1. P on Mo sites at the (211) twin boundary in C11b MoSi2, substitutional at a Mo site 1.1 Å from the GB plane, one solute per 0.85 nm²: DFT (r2SCAN) (remark: not checked against measurements; the solute relaxes over 1 Å off that site) energy change on moving the solute from a substitutional site in bulk MoSi2 to the segregation site -2.54 eV